DFT (r2SCAN) run on TiZr₃N₄ (R3̄m) finished: formation energy per atom = -1.9 eV/atom